transition-state theory on HSE06-D3(BJ)//r2SCAN+rVV10 with a ωB97M-V cluster correction run on NH2/H-terminated Si(100)-(2×1) (one of each per dimer, all NH2 on the same side of the dimer row), reaction N-H* + Si2Cl6 → N-Si(SiCl3)Cl2* + HCl (first ligand exchange; SiCl3 = trichlorosilyl), 1.18 nm² cell (remark: r2SCAN+rVV10 missed its lab check on barriers; the products lie above the transition state) finished: decadic logarithm of the rate of passage over the barrier (s⁻¹ per empty site) starting from gas at 1 Torr and 100 °C = 4.4, decadic logarithm of the rate of passage over the barrier (s⁻¹ per empty site) starting from gas at 1 Torr and 200 °C = 3.0, decadic logarithm of the rate of passage over the barrier (s⁻¹ per empty site) starting from gas at 1 Torr and 300 °C = 2.1, decadic logarithm of the rate of passage over the barrier (s⁻¹ per empty site) starting from gas at 1 Torr and 400 °C = 1.5, log10 of the rate constant (s⁻¹) for reaction from the adsorbed state at 100 °C = 9.1, log10 of the rate constant (s⁻¹) for reaction from the adsorbed state at 200 °C = 9.8
transition-state theory on RPBE//r2SCAN+rVV10 run on H-covered Si0.5Ge0.5(001)-2×1, strained to the lattice of Si (−2.0%), reaction GeH4(g) + H* → GeH3* + H2(g) (exchange with a surface group; the molecule's Ge atom gives one of its own H atoms to the leaving group, and takes the surface's) at a surface Si atom, 2.36 nm² cell (remark: not checked against measurements; a lower path may exist; one random arrangement of the alloy) finished: decadic logarithm of the rate per available site in 1/s, from the gas phase over the barrier, at 1 Torr and 400 °C = -11.3, decadic logarithm of the rate per available site in 1/s, from the gas phase over the barrier, at 1 Torr and 600 °C = -7.5, decadic logarithm of the rate per available site in 1/s, from the gas phase over the barrier, at 1 Torr and 800 °C = -5.1, decadic logarithm of the rate per available site in 1/s, from the gas phase over the barrier, at 1 Torr and 1000 °C = -3.4
transition-state theory on ωB97M-V//r2SCAN+rVV10 run on α-cristobalite SiO2(101) terminated by 4.9 non-geminal single silanol groups per nm², reaction O-Ru(C5H5)(CO)2* + H2O → O-Ru(OH)(CO)2* + CpH (co-reactant's ligand exchange; following O-H* + RuCpEt(CO)2 → O-Ru(C5H5)(CO)2* + C2H6; the grafted Ru is bonded to one O of the surface), 1.63 nm² cell (remark: r2SCAN+rVV10 missed its lab check on barriers; the products lie above the transition state) finished: decadic logarithm of the rate per available site in 1/s, from the gas phase over the barrier, at 1 Torr and 100 °C = -18.4, decadic logarithm of the rate per available site in 1/s, from the gas phase over the barrier, at 1 Torr and 200 °C = -14.1, decadic logarithm of the rate per available site in 1/s, from the gas phase over the barrier, at 1 Torr and 300 °C = -11.3, decadic logarithm of the rate per available site in 1/s, from the gas phase over the barrier, at 1 Torr and 400 °C = -9.3, log10 of the rate constant in s⁻¹ from the adsorbed state at 100 °C = -14.9, log10 of the rate constant in s⁻¹ from the adsorbed state at 200 °C = -9.0
transition-state theory on RPBE//r2SCAN+rVV10 run on H-passivated InP(001) with a 2×2 reconstruction, reaction AsH3(g) + H* → AsH2* + H2(g) (exchange with a surface group; the molecule's H atom bonds to the surface group's H atom, and the rest of the molecule stays on the surface) at a surface P atom, one H on each dimer, 1.39 nm² cell (remark: not checked against measurements) finished: decadic logarithm of the rate per available site in 1/s, from the gas phase over the barrier, at 1 Torr and 400 °C = -9.2, decadic logarithm of the rate per available site in 1/s, from the gas phase over the barrier, at 1 Torr and 550 °C = -7.1, decadic logarithm of the rate per available site in 1/s, from the gas phase over the barrier, at 1 Torr and 700 °C = -5.5
transition-state theory on HSE06-D3(BJ)//r2SCAN+rVV10 run on Si0.75Ge0.25 (001) surface, 2×1 reconstruction, no adsorbates, reaction PH3(g) → PH2* + H* (dissociative adsorption) at the two atoms of one dimer (bare Si and bare Si), 2.41 nm² cell (remark: r2SCAN+rVV10 missed its lab check on barriers; one random arrangement of the alloy) finished: decadic logarithm of the rate per available site in 1/s, from the gas phase over the barrier, at 1 Torr and 1000 °C = 4.5, log10 of the rate constant in s⁻¹ from the adsorbed state at 400 °C = 6.0, log10 of the rate constant in s⁻¹ from the adsorbed state at 600 °C = 7.5, log10 of the rate constant in s⁻¹ from the adsorbed state at 800 °C = 8.5, log10 of the rate constant in s⁻¹ from the adsorbed state at 1000 °C = 9.1
transition-state theory on RPBE//r2SCAN+rVV10 run on Ge(111) with a full layer of Cl, one on each top Ge atom, etch step (*Ge)3GeCl + HCl(g) → (*Ge)2GeCl2 + *GeH (HCl breaking the Ge-Ge back bond), 1.25 nm² cell (remark: r2SCAN+rVV10 missed its lab check on barriers) finished: log10 of the rate in s⁻¹ at which a free site reacts over the barrier with the gas at 1 Torr, 25 °C = -50.7, log10 of the rate in s⁻¹ at which a free site reacts over the barrier with the gas at 1 Torr, 250 °C = -27.9, log10 of the rate in s⁻¹ at which a free site reacts over the barrier with the gas at 1 Torr, 600 °C = -15.6
transition-state theory on HSE06-D3(BJ)//r2SCAN+rVV10 with a CCSD(T) cluster correction run on otherwise H-covered 4H-SiC(000-1), reaction C2H2(g) → C2H2* (addition to dangling bonds; one C atom bonds to the bare site) at a bare C atom, a neighbouring C bears H, 0.98 nm² cell (remark: r2SCAN+rVV10 missed its lab check on barriers) finished: decadic logarithm of the rate per available site in 1/s, from the gas phase over the barrier, at 1 Torr and 1100 °C = 3.6, decadic logarithm of the rate per available site in 1/s, from the gas phase over the barrier, at 1 Torr and 1350 °C = 3.7, decadic logarithm of the rate per available site in 1/s, from the gas phase over the barrier, at 1 Torr and 1600 °C = 3.8
transition-state theory on rev-vdW-DF2//r2SCAN+rVV10 run on H/AlN(0001), reaction GaCl3(g) + H* → GaCl2* + HCl(g) (exchange with a surface group; the molecule's Cl atom bonds to the surface group's H atom, and the rest of the molecule stays on the surface) at a surface Al atom, H on three top atoms in four, 1.00 nm² cell (remark: not checked against measurements) finished: decadic logarithm of the rate per available site in 1/s, from the gas phase over the barrier, at 1 Torr and 1100 °C = 3.1, decadic logarithm of the rate per available site in 1/s, from the gas phase over the barrier, at 1 Torr and 1350 °C = 3.0, decadic logarithm of the rate per available site in 1/s, from the gas phase over the barrier, at 1 Torr and 1600 °C = 3.0, log10 of the rate constant in s⁻¹ from the adsorbed state at 1100 °C = 8.0, log10 of the rate constant in s⁻¹ from the adsorbed state at 1350 °C = 8.8, log10 of the rate constant in s⁻¹ from the adsorbed state at 1600 °C = 9.4
transition-state theory on r2SCAN+rVV10 run on adsorbate-free α-Al2O3(0001), etch step *Al + *OH + HCl(g) → *Al-Cl + H2O(g) (HCl turning OH into H2O; once the site has reacted with 1 HCl), 1.37 nm² cell (remark: not checked against measurements; a barrierless path may exist; the barrier may be largely the molecule's release from another site; the products lie above the transition state) finished: log10 of the rate in s⁻¹ at which a free site reacts over the barrier with the gas at 1 Torr, 600 °C = 3.9, log10 of the rate constant (s⁻¹) from the adsorbed state at 25 °C = 2.4, log10 of the rate constant (s⁻¹) from the adsorbed state at 250 °C = 6.7, log10 of the rate constant (s⁻¹) from the adsorbed state at 600 °C = 9.0
transition-state theory on RPBE//r2SCAN+rVV10 run on otherwise hydrogen-terminated silicon (001)-(2×1) with one tin atom in the nearest equivalent top site not bonded to the reaction site, reaction SiHCl3(g) → SiHCl2* + Cl* (dissociative adsorption) at the two atoms of one dimer (bare Si and bare Si), 2.36 nm² cell (remark: r2SCAN+rVV10 missed its lab check on barriers) finished: decadic logarithm of the rate per available site in 1/s, from the gas phase over the barrier, at 1 Torr and 400 °C = -2.8, decadic logarithm of the rate per available site in 1/s, from the gas phase over the barrier, at 1 Torr and 600 °C = -1.8, decadic logarithm of the rate per available site in 1/s, from the gas phase over the barrier, at 1 Torr and 800 °C = -1.2, decadic logarithm of the rate per available site in 1/s, from the gas phase over the barrier, at 1 Torr and 1000 °C = -0.7
transition-state theory on rev-vdW-DF2//r2SCAN+rVV10 run on fluorinated monoclinic HfO2(-111), with 18.3 F per nm², ligand transfer F* + B(CH3)3 → CH3* + BF(CH3)2, which hands CH3 to a top Hf atom (originally bonded to 5 F and 3 O), 1.31 nm² cell (remark: r2SCAN+rVV10 missed its lab check on barriers; the starting site has a lower form; the surface is metastable, as it has a lower form) finished: log10 of the rate in s⁻¹ at which a free site reacts over the barrier with the gas at 1 Torr, 150 °C = -13.6, log10 of the rate in s⁻¹ at which a free site reacts over the barrier with the gas at 1 Torr, 250 °C = -11.1, log10 of the rate in s⁻¹ at which a free site reacts over the barrier with the gas at 1 Torr, 350 °C = -9.4, log10 of the rate constant (s⁻¹) from the adsorbed state at 150 °C = -5.2, log10 of the rate constant (s⁻¹) from the adsorbed state at 250 °C = -2.2, log10 of the rate constant (s⁻¹) from the adsorbed state at 350 °C = -0.1
transition-state theory on RPBE//r2SCAN+rVV10 run on pristine GaN(10-10), etch step CH3Cl(g) → CH3 (on 1 N) + Cl (on 1 Ga) (CH3Cl breaking its C-Cl bond), 0.99 nm² cell (remark: not checked against measurements) finished: log base 10 of the number of barrier crossings per second per open site from the gas at 250 °C and 1 Torr = -11.2, log base 10 of the number of barrier crossings per second per open site from the gas at 600 °C and 1 Torr = -5.7, log10 of the rate constant in s⁻¹ for reaction from the adsorbed state at 25 °C = -13.6, log10 of the rate constant in s⁻¹ for reaction from the adsorbed state at 250 °C = -2.7